{"formula": "Cl_Se in free-standing monolayer 2H-WSe2 under 2% biaxial compressive strain", "xc": "HSE06 hybrid DFT", "remark": "not checked against measurements", "formation energy when neutral (from Cl2 gas and solid Se) [eV]": 1.46}
{"formula": "In_Si in free-standing monolayer WSi2N4", "xc": "rev-vdW-DF2", "remark": "depends on the cell's size; not checked against measurements", "formation energy when neutral (from solid In and diamond-structure Si) [eV]": 4.14}
{"formula": "Ag substituting for Mo in free-standing monolayer 2H-MoSe2", "xc": "rev-vdW-DF2", "remark": "not checked against measurements", "formation energy when neutral (from fcc Ag and bcc Mo) [eV]": 5.59}
{"formula": "Zn on Sn's site beside a vacancy of S in free-standing monolayer 1T-SnS2", "xc": "r2SCAN+rVV10", "remark": "not checked against measurements", "formation energy when neutral (from hcp Zn, α-Sn and α-S) [eV]": 1.48}